r2SCAN+rVV10 run on Cs3In5Cl12 (space group Im-3m, cubic), (211) facet finished: vacuum work function = 3.79 eV
DFT-r2SCAN run on Ta (space group Im-3m) finished: enthalpy of formation = 0.00 eV atom⁻¹